Task: estimate the r²SCAN result for In incorporated on the Sc sublattice (InSc) in BiSc2Se in R-3m (site fraction 1/14).
Answer: mean density of states in a window of roughly ±0.4 eV centred on E_F 0.462 states/eV per atom

Task: estimate the DFT-LDA result for MoZrPdSe6 in Cm.
Answer: mean density of states in a window of roughly ±0.4 eV centred on E_F 0.311 states/eV per atom

Q: What does r²SCAN give for a neutral vacancy on the Ti sublattice (VTi) (site 1 of 2) in Ti2Zr2HfN5 in I4mm (50-atom simulation cell)?
A: The mean density of states in a window of roughly ±0.4 eV centred on E_F is 0.348 states/eV per atom.

Task: estimate the vdW-DF2 result for a neutral vacancy on the S sublattice (VS) (site 4 of 4) in MnS2 in Pm (24-atom simulation cell).
Answer: mean density of states in a window of roughly ±0.4 eV centred on E_F 0.278 states/eV per atom, spin polarization near the Fermi level -2.06 %, net spin magnetisation per cell 1.681 μB and largest atomic spin magnetic moment 2.898 μB

Q: What does r²SCAN give for Ag substituting for Zn in MgZnGa in P-6m2 (1 in 12)?
A: The mean density of states in a window of roughly ±0.4 eV centred on E_F is 0.267 states/eV per atom.

Q: What does r²SCAN give for Cr substituting for Fe in FeNi6Ag in P4/mmm (1 in 4) (remark: doubtful: the run may have ended in a false, metastable or unconverged electronic or spin state)?
A: The mean density of states in a window of roughly ±0.4 eV centred on E_F is 0.865 states/eV per atom, the spin polarization near the Fermi level is -48.14 % and the net spin magnetisation per cell is 25.98 μB.

Task: estimate the r2SCAN+rVV10 result for Ru substituting for Ir in Y4IrIn in F-43m (1 in 4).
Answer: mean density of states in a window of roughly ±0.4 eV centred on E_F 0.754 states/eV per atom

Q: What does GGA-PBEsol give for Sc9SbGe6 in P-6 (close pair)?
A: The mean density of states in a window of roughly ±0.4 eV centred on E_F is 0.705 states/eV per atom and the E_int of the pair (< 0 for attraction) is 0.461 eV.

Q: What does r2SCAN+rVV10 give for Pb substituting for Ti in NiAs-type TiSe in P63/mmc (1 in 18)?
A: The mean density of states in a window of roughly ±0.4 eV centred on E_F is 0.717 states/eV per atom.

Task: estimate the GGA-PBEsol result for a neutral vacancy on the Fe sublattice (VFe) (site 3 of 4) in GaFe8Hf3 in Cm (36-atom simulation cell).
Answer: mean density of states in a window of roughly ±0.4 eV centred on E_F 0.900 states/eV per atom, spin polarization near the Fermi level -6.25 %, net spin magnetisation per cell 32.09 μB and largest atomic spin magnetic moment 1.733 μB

Q: What does r²SCAN give for V2TiZrSi8 in P1?
A: The mean density of states in a window of roughly ±0.4 eV centred on E_F is 0.441 states/eV per atom.

Q: What does MGGAC give for Ga3PdRh2Sc3 in P31m?
A: The mean density of states in a window of roughly ±0.4 eV centred on E_F is 0.643 states/eV per atom.

Q: What does GGA-PBEsol give for YbCuBi in Cmc21?
A: The mean density of states in a window of roughly ±0.4 eV centred on E_F is 3.593 states/eV per atom.

Task: estimate the GGA-PBEsol result for Hf incorporated on the Zr sublattice (HfZr) (6-fold site) in AlZr3N2 in P6_3/mmc (site fraction 1/24).
Answer: mean density of states in a window of roughly ±0.4 eV centred on E_F 0.452 states/eV per atom

Task: estimate the HSE result for W incorporated on the Ti sublattice (WTi) (5-fold site) in Ti4N3 in Cmmm (site fraction 1/16).
Answer: mean density of states in a window of roughly ±0.4 eV centred on E_F 0.361 states/eV per atom

Q: What does GGA-PBEsol give for Cu substituting for Co in MnCo2Sn in Fm-3m (1 in 16)?
A: The mean density of states in a window of roughly ±0.4 eV centred on E_F is 0.494 states/eV per atom, the spin polarization near the Fermi level is 29.10 % and the largest atomic spin magnetic moment is 3.188 μB.

Q: What does HSE give for In incorporated on the Al sublattice (InAl) in CsCl-type AlCo (site fraction 1/16)?
A: The mean density of states in a window of roughly ±0.4 eV centred on E_F is 0.252 states/eV per atom.

Q: What does r²SCAN give for Ga3AgAu4La2 in C222?
A: The mean density of states in a window of roughly ±0.4 eV centred on E_F is 0.542 states/eV per atom.

Task: estimate the mBEEF result for Pd5Si in Cmcm.
Answer: mean density of states in a window of roughly ±0.4 eV centred on E_F 0.645 states/eV per atom

Task: estimate the r²SCAN result for a neutral vacancy on the Ti sublattice (VTi) (site 2 of 3) in RuMo4Ti3N8 in Cm (32-atom simulation cell).
Answer: mean density of states in a window of roughly ±0.4 eV centred on E_F 0.329 states/eV per atom

Task: estimate the GGA-PBEsol result for a neutral Sc-on-La antisite (ScLa) in GaAgScLa in F-43m (32-atom simulation cell).
Answer: mean density of states in a window of roughly ±0.4 eV centred on E_F 0.915 states/eV per atom

Q: What does GGA-PBEsol give for Pb incorporated on the Al sublattice (PbAl) (13-fold site) in Al3FeMn2 in P4/mmm (site fraction 1/12)?
A: The mean density of states in a window of roughly ±0.4 eV centred on E_F is 0.859 states/eV per atom, the spin polarization near the Fermi level is -39.39 %, the net spin magnetisation per cell is 16.32 μB and the largest atomic spin magnetic moment is 2.024 μB.

Q: What does r²SCAN give for WNb2ZrN4 in P3m1?
A: The mean density of states in a window of roughly ±0.4 eV centred on E_F is 0.300 states/eV per atom.

Q: What does r2SCAN+SOC give for Pb substituting for In in Ti5In3 in P63/mcm (1 in 12)?
A: The mean density of states in a window of roughly ±0.4 eV centred on E_F is 1.037 states/eV per atom.